Calculated properties

Calculations on a neutral phosphorus antisite on the antimony site (P<sub>Sb</sub>) in rhombohedral ordered InP<sub>0.5</sub>Sb<sub>0.5</sub> (space group R3m, rhombohedral) (28-atom cell, from the pure elements) with GGA-PBEsol yield a defect formation enthalpy ΔH<sub>f</sub> of -0.40 eV.

With GGA-PBEsol, we obtain for a neutral niobium vacancy (V<sub>Nb</sub>) (3-fold site) in hexagonal AlC<sub>2</sub>Nb<sub>3</sub> (space group P6<sub>3</sub>/mmc, hexagonal) (48-atom cell, from the pure elements) a defect formation enthalpy ΔH<sub>f</sub> of 4.07 eV.

With GGA-PBE, we obtain for a neutral P-on-As antisite in Ta2AsP (space group Imm2) (36-atom cell, from the pure elements) (remark: doubtful: it includes the strain energy of another functional's geometry) a defect formation enthalpy ΔH<sub>f</sub> of -1.01 eV.

Calculations on the neutral aluminum self-interstitial (Al<sub>i</sub>) in trigonal Al<sub>3</sub>As<sub>2</sub>Sb (space group P3m1, trigonal) (24-atom cell, from the pure elements) with GGA-PBE yield a defect formation enthalpy ΔH<sub>f</sub> of 2.49 eV.

Calculations on a neutral scandium vacancy (V<sub>Sc</sub>) (6-fold site) in trigonal C<sub>2</sub>FSc<sub>3</sub> (space group P-3m1, trigonal) (24-atom cell, from the pure elements) with GGA-PBEsol yield a defect formation enthalpy ΔH<sub>f</sub> of 8.86 eV.

Calculations on a neutral molybdenum antisite on the tantalum site (Mo<sub>Ta</sub>) in trigonal MoS<sub>3</sub>SeTa (space group P3m1, trigonal) (24-atom cell, from the pure elements) with PET-OMat-S (machine-learned potential) (remark: doubtful: it includes the strain energy of another functional's geometry) yield a defect formation enthalpy ΔH<sub>f</sub> of 0.46 eV.

Calculations on a neutral tungsten antisite on the tantalum site (W<sub>Ta</sub>) in rhombohedral ordered Ta<sub>0.5</sub>Nb<sub>0.5</sub>W<sub>2.5</sub>Mo<sub>0.5</sub> (space group R3m, rhombohedral) (32-atom cell, from the pure elements) with PET-OMAD-S (machine-learned potential) yield a defect formation enthalpy ΔH<sub>f</sub> of 0.17 eV.

Calculations on a neutral silicon vacancy (V<sub>Si</sub>) (14-fold site) in orthorhombic ordered Hf<sub>0.5</sub>Ti<sub>0.5</sub>Si<sub>2</sub> (space group F222, orthorhombic) (36-atom cell, from the pure elements) with GGA-PBE (remark: doubtful: it includes the strain energy of another functional's geometry) yield a defect formation enthalpy ΔH<sub>f</sub> of 2.15 eV.